{"formula": "hydroxylated monoclinic ZrO2(001), with 7.5 bridging OH per nm²", "case": "band of the bend of OH bonded to two Zr (the higher in wavenumber of 2 such; 3 modes per cell) at the reacting site after the step O-H* + SiMe3(NMe2) → O-SiMe3* + HNMe2, 1.1 nm² cell", "xc": "GGA-PBEsol", "remark": "not checked against measurements; the product may have lower forms; rough, from few k-points", "infrared intensity (per cell, summed over both in-plane directions) [km/mol]": 420}
{"formula": "Si(100)-(2×1), with one H on each dimer atom", "case": "band of the antisymmetric stretch of H bonded to two B (the lower in wavenumber of 2 such; one mode per cell) at the reacting site after the step Si-H* + B2H6 → Si-B2H5* + H2, 1.2 nm² cell", "xc": "GGA-PBEsol", "remark": "not checked against measurements; the product may have lower forms", "infrared intensity (per cell, field normal to the surface) [km/mol]": 36}
{"formula": "amorphous HfO2 with a surface OH density of 6.7 nm⁻²", "case": "band of the O-H stretch of weakly hydrogen-bonded OH bonded to two Hf (one mode per cell) at the reacting site after the step O-H* + SiMe3(NMe2) → O-SiMe3* + HNMe2, 1.2 nm² supercell", "xc": "r2SCAN+rVV10", "remark": "not checked against measurements; one small patch, and a learned potential made the glass; the product may have lower forms", "infrared intensity (per cell, field normal to the surface) [km/mol]": 120}
{"formula": "α-cristobalite SiO2(101) with 4.9 single silanols per nm²", "case": "band of the O-H stretch of weakly hydrogen-bonded OH bonded to Si (the higher in wavenumber of 2 such; 2 modes per cell) at the reacting site before the step O-H* + InMe3 → O-InMe2* + CH4, 1.6 nm² cell", "xc": "rev-vdW-DF2", "remark": "not checked against measurements", "infrared intensity (per cell, field normal to the surface) [km/mol]": 6.0}